Simulation summary

Calculations on a film of BiInO3 (100) on Si (100), coincidence cell 2 with r2SCAN+rVV10 yield an interface separation energy of 1.90 J/m^2, a shortest distance across the interface of 1.63 Å and an interfacial dipole of -0.716 eV.
With r2SCAN+rVV10, we obtain for a film of Na2O (111) on AlP (111)A an interface separation energy of 1.88 J/m^2, a shortest distance across the interface of 1.87 Å and an interfacial dipole of -4.30 eV.
With r2SCAN+rVV10 with HSE06 band edges, we obtain for PbTe (110) on Sb2S3 (100) an E_v(PbTe) - E_v(Sb2S3) of 1.05 eV and an E_c(PbTe) - E_c(Sb2S3) of -0.352 eV.
Calculations on a film of Cd (0001) on monoclinic HfZrO4 (102) [ferroelectric hafnia (210)] with r2SCAN+rVV10 yield a shortest distance across the interface of 2.32 Å and an interfacial dipole of 0.162 eV.
With DFT-r2SCAN, we obtain for AuBa on amorphous ZrO2 (remark: a learned potential made the glass) a metal work function after separation from the dielectric of 2.41 eV and an ideal work of separation with unrelaxed surfaces of 2.02 J/m^2.
With r2SCAN+rVV10, we obtain for I41/amd TiO2(112) on P-4m2 InGaP2(112) [zincblende (110)] an interface separation energy of 0.522 J/m^2, a shortest distance across the interface of 1.65 Å and an interfacial dipole of 0.783 eV.
Calculations on Sc3Te4 (space group R3m) with r2SCAN+rVV10 yield a volume per atom of 28.7 Å^3/atom.
With r2SCAN+rVV10, we obtain for a film of Ta (110) on FePd (100) an interface separation energy of 4.36 J/m^2, a shortest distance across the interface of 2.53 Å and a ΔΦ (Ta relative to FePd) of 1.02 eV.
Calculations on Al3Cd on amorphous ZrO2 with r2SCAN with HSE06 band edges (remark: a learned potential made the glass; doubtful) yield a barrier height Φ_Bp of 4.30 eV.
Calculations on SiGe (110) on CaTa4O11 (11-20) with r2SCAN+rVV10 with HSE06 band edges yield an E_v(SiGe) - E_v(CaTa4O11) of 3.40 eV and an E_c(SiGe) - E_c(CaTa4O11) of -0.545 eV.
With r2SCAN+rVV10, we obtain for Fm-3m Rh(100) on C2/c BiVO4(010) a shortest distance across the interface of 2.04 Å and an interfacial dipole of -0.436 eV.
With DFT-r2SCAN, we obtain for a dilute alloy of Ni in Cu a rate of change of γ_SF with solute content of 2.34 mJ/m² per at.%, a stacking fault energy of the pure metal of 51.1 mJ/m² and a volume change per dissolved impurity atom of -1.34 Å^3.
With r2SCAN+rVV10, we obtain for a film of monoclinic ZrO2 (110) on Sr4P2O (101), coincidence cell 2 an interface separation energy of 1.45 J/m^2, a shortest distance across the interface of 1.98 Å and an interfacial dipole of 1.57 eV.
Calculations on a film of Ta (110) on BaS (100), coincidence cell 2 with r2SCAN+rVV10 (remark: this method failed a lab check: work of separation) yield an interface separation energy of 1.26 J/m^2.
Calculations on R-3m CuAlO2(01-12) on Fm-3m HfO2(110) with r2SCAN+rVV10 yield an interface separation energy of 1.36 J/m^2, a shortest distance across the interface of 1.77 Å and an interfacial dipole of 1.09 eV.
With r2SCAN+rVV10, we obtain for a film of Cu (111) on InS (010) a shortest distance across the interface of 2.21 Å and an interfacial dipole of -0.843 eV.
Calculations on R-3m LiCoO2(0001) on P63/mmc BN(0001) with r2SCAN+rVV10 yield an interface separation energy of 0.405 J/m^2, a shortest distance across the interface of 2.42 Å and an interfacial dipole of -0.0560 eV.
Calculations on a film of hexagonal La (0001) on CaSO4 (001) with r2SCAN+rVV10 (remark: this method failed a lab check: work of separation) yield an interface separation energy of 0.654 J/m^2.
Calculations on a film of MgSiAs2 (001) on Ge (100), coincidence cell 2 with r2SCAN+rVV10 yield a shortest distance across the interface of 2.46 Å.
Calculations on P3121 GeO2(10-10) on F-43m AlP(110) with r2SCAN+rVV10 yield an interface separation energy of 2.02 J/m^2, a shortest distance across the interface of 1.68 Å and an interfacial dipole of 0.474 eV.
Calculations on Na2PtO2 (001) on MgSb2O6 (100) with r2SCAN+rVV10 with HSE06 band edges yield an E_v(Na2PtO2) - E_v(MgSb2O6) of 1.06 eV and an E_c(Na2PtO2) - E_c(MgSb2O6) of 0.977 eV.
With DFT-r2SCAN, we obtain for Sc3MgIn4 (space group I4/mmm) (remark: the magnetic order is undecided) a magnetic moment of 0.12 μB per atom.
With HSE06 + spin-orbit coupling, we obtain for Hg0.3125Mg0.6875S/ZnS0.1875Se0.8125 on GaAs(001) an E_c(ZnS0.1875Se0.8125) - E_c(Hg0.3125Mg0.6875S) of 0.515 eV, an E_v(Hg0.3125Mg0.6875S) - E_v(ZnS0.1875Se0.8125) of -0.711 eV, a calculated E_g(Hg0.3125Mg0.6875S) of 2.59 eV and a calculated E_g(ZnS0.1875Se0.8125) of 2.40 eV.
Calculations on a film of SrMnO3 (100) on Si (100) with r2SCAN+rVV10 yield an interface separation energy of 3.69 J/m^2, a shortest distance across the interface of 1.67 Å and an interfacial dipole of 1.16 eV.
With r2SCAN+rVV10, we obtain for a film of WS2 (0001) on AlInN2 (110) [wurtzite (10-10)], coincidence cell 2 an interface separation energy of 0.637 J/m^2, a shortest distance across the interface of 2.69 Å and an interfacial dipole of -0.379 eV.
With r2SCAN+rVV10, we obtain for a film of Ca2Si (011) on Ta3N5 (001) an interface separation energy of 2.17 J/m^2, a shortest distance across the interface of 2.30 Å and an interfacial dipole of -0.508 eV.
With a dielectric-dependent hybrid + spin-orbit coupling, we obtain for PbHfO3/BaZrO3 on PbHfO3(001) (remark: this method failed a lab check: barrier for electrons) an E_c(BaZrO3) - E_c(PbHfO3) of 0.734 eV.
With r2SCAN+rVV10 with HSE06 band edges, we obtain for Fm-3m BaTe(100) on F-43m InP(110) an E_v(BaTe) - E_v(InP) of -0.0173 eV and an E_c(BaTe) - E_c(InP) of 0.644 eV.
Calculations on monolayer MoSi2N4 on Pd(111) with r2SCAN+rVV10 with HSE06 band edges (remark: this method failed a lab check: a barrier's change between two contacts, against spectra) yield a barrier height Φ_Bn of 0.711 eV and a barrier height Φ_Bp of 1.67 eV.
With r2SCAN+rVV10, we obtain for the Ta (110)/LaOBr (001) (matlockite structure) interface (remark: this method failed a lab check: a work of adhesion's change between two substrates) a work of interfacial separation per unit area of 0.520 J/m^2, a W_ad (capped at 2γ_metal) of 0.521 J/m^2 and a contact angle (CA) of 145 deg.
With r2SCAN+rVV10, we obtain for a film of Y2C3 (110) on BaPdS2 (110) (remark: this method failed a lab check: work of separation) an interface separation energy of 2.24 J/m^2.
Calculations on P-4m2 AlInP2(001) [zincblende (100)] on Pnnm Bi2O2S(110) with r2SCAN+rVV10 with HSE06 band edges yield an E_v(AlInP2) - E_v(Bi2O2S) of 0.477 eV and an E_c(AlInP2) - E_c(Bi2O2S) of 1.33 eV.